First-principles data

Task: estimate the DFT (r2SCAN) result for the aluminum–vacancy pair moving on the boron sublattice in cubic BN (path: the lowest for long-range travel, charge -3) (remark: a rival form or path lies close; not checked against measurements).
Answer: migration volume (positive if pressure raises the barrier) 0.3 Å³, slope of the migration barrier with tensile biaxial strain in the (001) plane (minimum over orientations) -117 meV/%, slope of the migration barrier with tensile biaxial strain in the (001) plane (maximum over orientations) 176 meV/%, slope of the migration barrier with tensile strain under uniaxial stress along [110] (minimum over orientations) -86 meV/% and slope of the migration barrier with tensile strain under uniaxial stress along [110] (maximum over orientations) 101 meV/%

Task: estimate the DFT (r2SCAN) result for fluorine interstitial migration in ordered Hf0.5Zr0.5O2 (Pc) (an ordered alloy, path: the lowest for long-range travel along one line, charge -1) (remark: a rival form or path lies close; not checked against measurements).
Answer: migration volume (positive if pressure raises the barrier) -0.1 Å³, slope of the migration barrier with tensile biaxial strain in the (001) plane 76 meV/% and slope of the migration barrier with tensile strain under uniaxial stress along [100] 13 meV/%

Task: estimate the DFT (PBEsol) result for Fe migration by the vacancy mechanism in bixbyite In2O3 (Ia-3) (path: the lowest for long-range travel, on In's site, paired with a vacancy of In, charge -3) (remark: a rival form or path lies close; not checked against measurements).
Answer: migration volume (positive if pressure raises the barrier) -0.4 Å³

Q: What does DFT (r2SCAN) give for boron interstitial migration in fcc Cu (path: the lowest for long-range travel) (remark: the same calculation in PBEsol missed its lab check)?
A: The migration volume (positive if pressure raises the barrier) is 1.6 Å³, the slope of the migration barrier with tensile biaxial strain in the (111) plane (minimum over orientations) is -125 meV/%, the slope of the migration barrier with tensile biaxial strain in the (111) plane (maximum over orientations) is 84 meV/%, the slope of the migration barrier with tensile strain under uniaxial stress along [100] (minimum over orientations) is -23 meV/% and the slope of the migration barrier with tensile strain under uniaxial stress along [100] (maximum over orientations) is 37 meV/%.

Task: estimate the DFT (PBEsol) result for bromine interstitial migration in o-HfO2 (Pca21) (path: the lowest for long-range travel along one line, charge +1) (remark: a rival form or path lies close; not checked against measurements).
Answer: migration volume (positive if pressure raises the barrier) -1.6 Å³, slope of the migration barrier with tensile biaxial strain in the (001) plane 117 meV/% and slope of the migration barrier with tensile strain under uniaxial stress along [100] 61 meV/%

Task: estimate the DFT (PBEsol) result for Ag migration by the vacancy mechanism in Rh (Fm-3m) (path: the lowest for long-range travel, on Rh's site, paired with a vacancy of Rh) (remark: this method missed its lab check).
Answer: migration volume (positive if pressure raises the barrier) 2.7 Å³, slope of the migration barrier with tensile biaxial strain in the (111) plane (minimum over orientations) -92 meV/%, slope of the migration barrier with tensile biaxial strain in the (111) plane (maximum over orientations) -57 meV/%, slope of the migration barrier with tensile strain under uniaxial stress along [100] (minimum over orientations) -138 meV/% and slope of the migration barrier with tensile strain under uniaxial stress along [100] (maximum over orientations) 51 meV/%

Task: estimate the DFT (r2SCAN) result for the germanium–vacancy pair moving on the silicon sublattice in MnP-type NiSi (path: the lowest for long-range travel along one line) (remark: a rival form or path lies close; not checked against measurements).
Answer: migration volume (positive if pressure raises the barrier) 5.0 Å³, slope of the migration barrier with tensile biaxial strain in the (001) plane -84 meV/% and slope of the migration barrier with tensile strain under uniaxial stress along [100] -56 meV/%

Q: What does hybrid DFT (HSE06) give for Ca migration by the interstitial mechanism in β-Ga2O3 (C2/m) (path: the lowest for long-range travel along one line, charge +2) (remark: a rival form or path lies close; not checked against measurements)?
A: The migration volume (positive if pressure raises the barrier) is 3.9 Å³, the slope of the migration barrier with tensile biaxial strain in the (001) plane is -186 meV/% and the slope of the migration barrier with tensile strain under uniaxial stress along [100] is -113 meV/%.

Task: estimate the DFT (r2SCAN) result for oxygen interstitial migration in B3 AlAs (path: the lowest for long-range travel, charge 0) (remark: a rival form or path lies close; not checked against measurements).
Answer: migration volume (positive if pressure raises the barrier) -6.8 Å³, slope of the migration barrier with tensile biaxial strain in the (001) plane (minimum over orientations) 27 meV/%, slope of the migration barrier with tensile biaxial strain in the (001) plane (maximum over orientations) 46 meV/%, slope of the migration barrier with tensile strain under uniaxial stress along [110] (minimum over orientations) -6 meV/% and slope of the migration barrier with tensile strain under uniaxial stress along [110] (maximum over orientations) 45 meV/%

Q: What does hybrid DFT (HSE06) give for Ga migration by the interstitial mechanism in wurtzite AlN (P63mc) (path: the lowest for long-range travel within one plane, charge +1) (remark: a rival form or path lies close; not checked against measurements)?
A: The migration volume (positive if pressure raises the barrier) is 1.8 Å³, the slope of the migration barrier with tensile biaxial strain in the (001) plane is 10 meV/%, the slope of the migration barrier with tensile strain under uniaxial stress along [100] (minimum over orientations) is -9 meV/% and the slope of the migration barrier with tensile strain under uniaxial stress along [100] (maximum over orientations) is 29 meV/%.

Q: What does DFT (r2SCAN) give for gold interstitial migration in ZnGaInO4 (P2/m) (with its cations ordered, path: the lowest for long-range travel along one line, charge +1) (remark: depends on the cell's size; a rival form or path lies close; not checked against measurements)?
A: The migration volume (positive if pressure raises the barrier) is -3.8 Å³, the slope of the migration barrier with tensile biaxial strain in the (001) plane is 146 meV/% and the slope of the migration barrier with tensile strain under uniaxial stress along [100] is 104 meV/%.

Task: estimate the DFT (PBEsol) result for the germanium–vacancy pair moving on the titanium sublattice in α-Ti (P63/mmc) (path: the lowest for long-range travel within one plane) (remark: a rival form or path lies close; this method missed its lab check).
Answer: migration volume (positive if pressure raises the barrier) 2.8 Å³, slope of the migration barrier with tensile biaxial strain in the (001) plane -78 meV/%, slope of the migration barrier with tensile strain under uniaxial stress along [100] (minimum over orientations) -63 meV/% and slope of the migration barrier with tensile strain under uniaxial stress along [100] (maximum over orientations) 58 meV/%

Q: What does DFT (PBEsol) give for Mg migration by the vacancy mechanism in fcc Ir (Fm-3m) (path: the lowest for long-range travel, on Ir's site, paired with a vacancy of Ir) (remark: this method missed its lab check)?
A: The migration volume (positive if pressure raises the barrier) is 3.2 Å³, the slope of the migration barrier with tensile biaxial strain in the (111) plane (minimum over orientations) is -151 meV/%, the slope of the migration barrier with tensile biaxial strain in the (111) plane (maximum over orientations) is -77 meV/%, the slope of the migration barrier with tensile strain under uniaxial stress along [100] (minimum over orientations) is -197 meV/% and the slope of the migration barrier with tensile strain under uniaxial stress along [100] (maximum over orientations) is 70 meV/%.

Q: What does DFT (r2SCAN) give for the chlorine–vacancy pair moving on the oxygen sublattice in monoclinic ZrO2 (path: the lowest for long-range travel within one plane, charge +3) (remark: a rival form or path lies close; not checked against measurements)?
A: The migration volume (positive if pressure raises the barrier) is -8.0 Å³, the slope of the migration barrier with tensile biaxial strain in the (001) plane is -91 meV/% and the slope of the migration barrier with tensile strain under uniaxial stress along [100] is 79 meV/%.

Task: estimate the RPBE result for boron interstitial migration in rock salt TiN (Fm-3m) (path: the lowest for long-range travel) (remark: a rival form or path lies close; not checked against measurements).
Answer: migration volume (positive if pressure raises the barrier) 2.1 Å³, slope of the migration barrier with tensile biaxial strain in the (001) plane (minimum over orientations) -142 meV/%, slope of the migration barrier with tensile biaxial strain in the (001) plane (maximum over orientations) -7 meV/%, slope of the migration barrier with tensile strain under uniaxial stress along [100] (minimum over orientations) -58 meV/% and slope of the migration barrier with tensile strain under uniaxial stress along [100] (maximum over orientations) 52 meV/%

Q: What does DFT (PBEsol) give for sodium interstitial migration in cubic GaP (path: the lowest for long-range travel, charge +1) (remark: a rival form or path lies close; not checked against measurements)?
A: The migration volume (positive if pressure raises the barrier) is 4.8 Å³, the slope of the migration barrier with tensile biaxial strain in the (001) plane is -28 meV/%, the slope of the migration barrier with tensile strain under uniaxial stress along [110] (minimum over orientations) is -46 meV/% and the slope of the migration barrier with tensile strain under uniaxial stress along [110] (maximum over orientations) is 18 meV/%.

Q: What does DFT (PBEsol) give for zinc interstitial migration in Cu2O (Pn-3m) (path: the lowest for long-range travel, charge 0) (remark: a rival form or path lies close; not checked against measurements)?
A: The migration volume (positive if pressure raises the barrier) is 4.8 Å³, the slope of the migration barrier with tensile biaxial strain in the (001) plane (minimum over orientations) is -17 meV/%, the slope of the migration barrier with tensile biaxial strain in the (001) plane (maximum over orientations) is 4 meV/%, the slope of the migration barrier with tensile strain under uniaxial stress along [110] (minimum over orientations) is -54 meV/% and the slope of the migration barrier with tensile strain under uniaxial stress along [110] (maximum over orientations) is 50 meV/%.

Task: estimate the DFT (r2SCAN) result for the silicon–vacancy pair moving on the carbon sublattice in diamond (C) (path: the lowest for long-range travel, charge -2) (remark: this method missed its lab check).
Answer: migration volume (positive if pressure raises the barrier) 3.4 Å³, slope of the migration barrier with tensile biaxial strain in the (001) plane (minimum over orientations) -307 meV/%, slope of the migration barrier with tensile biaxial strain in the (001) plane (maximum over orientations) -25 meV/%, slope of the migration barrier with tensile strain under uniaxial stress along [110] (minimum over orientations) -318 meV/% and slope of the migration barrier with tensile strain under uniaxial stress along [110] (maximum over orientations) 293 meV/%

Task: estimate the hybrid DFT (HSE06) result for zinc interstitial migration in Si-I (path: the lowest for long-range travel, charge 0) (remark: the same calculation in r2SCAN missed its lab check).
Answer: migration volume (positive if pressure raises the barrier) 1.6 Å³, slope of the migration barrier with tensile biaxial strain in the (001) plane -12 meV/%, slope of the migration barrier with tensile strain under uniaxial stress along [110] (minimum over orientations) -63 meV/% and slope of the migration barrier with tensile strain under uniaxial stress along [110] (maximum over orientations) 52 meV/%

Q: What does DFT (PBEsol) give for As migration by the vacancy mechanism in C54 TiSi2 (Fddd) (path: the lowest for long-range travel along one line, on Si's site, paired with a vacancy of Si) (remark: a rival form or path lies close; not checked against measurements)?
A: The migration volume (positive if pressure raises the barrier) is 3.7 Å³, the slope of the migration barrier with tensile biaxial strain in the (001) plane is -63 meV/% and the slope of the migration barrier with tensile strain under uniaxial stress along [100] is -21 meV/%.

Task: estimate the DFT (PBEsol) result for sulfur interstitial migration in 4H-SiC (path: the lowest for long-range travel within one plane, charge 0) (remark: a rival form or path lies close; not checked against measurements).
Answer: migration volume (positive if pressure raises the barrier) 0.9 Å³, slope of the migration barrier with tensile biaxial strain in the (001) plane -11 meV/%, slope of the migration barrier with tensile strain under uniaxial stress along [100] (minimum over orientations) -7 meV/% and slope of the migration barrier with tensile strain under uniaxial stress along [100] (maximum over orientations) 1 meV/%

Task: estimate the DFT (PBEsol) result for the calcium–vacancy pair moving on the gallium sublattice in alpha-GaN (path: the lowest for long-range travel within one plane, charge -4) (remark: the pair may not be bound; a rival form or path lies close; not checked against measurements).
Answer: migration volume (positive if pressure raises the barrier) -2.8 Å³, slope of the migration barrier with tensile biaxial strain in the (001) plane 39 meV/%, slope of the migration barrier with tensile strain under uniaxial stress along [100] (minimum over orientations) -65 meV/% and slope of the migration barrier with tensile strain under uniaxial stress along [100] (maximum over orientations) 115 meV/%

Q: What does RPBE give for hydrogen interstitial migration in α-Co (path: the lowest for long-range travel) (remark: a rival form or path lies close; this method missed its lab check)?
A: The migration volume (positive if pressure raises the barrier) is 1.2 Å³, the slope of the migration barrier with tensile biaxial strain in the (001) plane is -5 meV/%, the slope of the migration barrier with tensile strain under uniaxial stress along [100] (minimum over orientations) is -16 meV/% and the slope of the migration barrier with tensile strain under uniaxial stress along [100] (maximum over orientations) is 6 meV/%.

Task: estimate the DFT (r2SCAN) result for the silver–vacancy pair moving on the molybdenum sublattice in bcc Mo (path: the lowest for long-range travel) (remark: the same calculation in PBEsol missed its lab check).
Answer: migration volume (positive if pressure raises the barrier) 0.4 Å³, slope of the migration barrier with tensile biaxial strain in the (110) plane (minimum over orientations) -61 meV/%, slope of the migration barrier with tensile biaxial strain in the (110) plane (maximum over orientations) 59 meV/%, slope of the migration barrier with tensile strain under uniaxial stress along [100] (minimum over orientations) -7 meV/% and slope of the migration barrier with tensile strain under uniaxial stress along [100] (maximum over orientations) 5 meV/%

Q: What does DFT (PBEsol) give for calcium interstitial migration in diamond-cubic Ge (path: the lowest for long-range travel, charge +2) (remark: the same calculation in r2SCAN missed its lab check)?
A: The migration volume (positive if pressure raises the barrier) is 5.9 Å³, the slope of the migration barrier with tensile biaxial strain in the (001) plane is -29 meV/%, the slope of the migration barrier with tensile strain under uniaxial stress along [110] (minimum over orientations) is -58 meV/% and the slope of the migration barrier with tensile strain under uniaxial stress along [110] (maximum over orientations) is 30 meV/%.

Task: estimate the DFT (r2SCAN) result for aluminum interstitial migration in zinc blende InP (path: the lowest for long-range travel, charge +3) (remark: this method missed its lab check).
Answer: migration volume (positive if pressure raises the barrier) -6.3 Å³, slope of the migration barrier with tensile biaxial strain in the (001) plane (minimum over orientations) -10 meV/%, slope of the migration barrier with tensile biaxial strain in the (001) plane (maximum over orientations) 42 meV/%, slope of the migration barrier with tensile strain under uniaxial stress along [110] (minimum over orientations) -19 meV/% and slope of the migration barrier with tensile strain under uniaxial stress along [110] (maximum over orientations) 37 meV/%

Q: What does DFT (PBEsol) give for N migration by the vacancy mechanism in rutile GeO2 (P42/mnm) (path: the lowest for long-range travel, on O's site, paired with a vacancy of O, charge +1) (remark: a rival form or path lies close; not checked against measurements)?
A: The migration volume (positive if pressure raises the barrier) is 0.0 Å³, the slope of the migration barrier with tensile biaxial strain in the (001) plane is 42 meV/%, the slope of the migration barrier with tensile strain under uniaxial stress along [100] (minimum over orientations) is -38 meV/% and the slope of the migration barrier with tensile strain under uniaxial stress along [100] (maximum over orientations) is 59 meV/%.

Q: What does DFT (PBEsol) give for the indium–vacancy pair moving on the lanthanum sublattice in A-type La2O3 (path: the lowest for long-range travel within one plane, charge -3) (remark: a rival form or path lies close; not checked against measurements)?
A: The migration volume (positive if pressure raises the barrier) is 2.4 Å³, the slope of the migration barrier with tensile biaxial strain in the (001) plane is 124 meV/%, the slope of the migration barrier with tensile strain under uniaxial stress along [100] (minimum over orientations) is -20 meV/% and the slope of the migration barrier with tensile strain under uniaxial stress along [100] (maximum over orientations) is 94 meV/%.

Task: estimate the RPBE result for Zn migration by the vacancy mechanism in hcp Ru (P63/mmc) (path: the lowest for long-range travel, on Ru's site, paired with a vacancy of Ru) (remark: a rival form or path lies close; the same calculation in PBEsol missed its lab check).
Answer: migration volume (positive if pressure raises the barrier) 2.0 Å³, slope of the migration barrier with tensile biaxial strain in the (001) plane -75 meV/%, slope of the migration barrier with tensile strain under uniaxial stress along [100] (minimum over orientations) -54 meV/% and slope of the migration barrier with tensile strain under uniaxial stress along [100] (maximum over orientations) 24 meV/%

Task: estimate the DFT (r2SCAN) result for sulfur interstitial migration in zinc blende Si0.5Ge0.5 (an ordered alloy, path: the lowest for long-range travel, charge 0) (remark: a rival form or path lies close; not checked against measurements).
Answer: migration volume (positive if pressure raises the barrier) 0.4 Å³, slope of the migration barrier with tensile biaxial strain in the (001) plane (minimum over orientations) -98 meV/%, slope of the migration barrier with tensile biaxial strain in the (001) plane (maximum over orientations) 188 meV/%, slope of the migration barrier with tensile strain under uniaxial stress along [110] (minimum over orientations) -53 meV/% and slope of the migration barrier with tensile strain under uniaxial stress along [110] (maximum over orientations) 120 meV/%

Q: What does hybrid DFT (HSE06) give for lithium interstitial migration in α-Al2O3 (path: the lowest for long-range travel within one plane, charge +1) (remark: a rival form or path lies close; not checked against measurements)?
A: The migration volume (positive if pressure raises the barrier) is 6.3 Å³, the slope of the migration barrier with tensile biaxial strain in the (001) plane is -131 meV/%, the slope of the migration barrier with tensile strain under uniaxial stress along [100] (minimum over orientations) is -81 meV/% and the slope of the migration barrier with tensile strain under uniaxial stress along [100] (maximum over orientations) is -17 meV/%.

Q: What does DFT (r2SCAN) give for the yttrium–vacancy pair moving on the gallium sublattice in zinc blende GaAs (F-43m) (path: the lowest for long-range travel, charge -3) (remark: this method missed its lab check)?
A: The migration volume (positive if pressure raises the barrier) is 1.0 Å³, the slope of the migration barrier with tensile biaxial strain in the (001) plane (minimum over orientations) is -51 meV/%, the slope of the migration barrier with tensile biaxial strain in the (001) plane (maximum over orientations) is 68 meV/%, the slope of the migration barrier with tensile strain under uniaxial stress along [110] (minimum over orientations) is -40 meV/% and the slope of the migration barrier with tensile strain under uniaxial stress along [110] (maximum over orientations) is 81 meV/%.